Q: What does rev-vdW-DF2 give for GaAsSiS [P3m1] (remark: without LO-TO splitting)?
A: The top optical phonon is 444 cm-1.